Calculated properties

Q: What does LAK ΔSCF on r²SCAN geometries give for an O atom (neighbours Ga at 1.88 Å (which has 4 O), Zn at 1.98 Å (4 O), In at 2.11 Å (5 O)) in melt-quenched amorphous InGaZnO4 (quench rate 270 K/ps) (quenched sample no. 7, free of defects) (remark: not checked against measurements; a learned potential made the glass)?
A: The ΔE_B(O 1s) with respect to the pristine-film O average is -0.04 eV.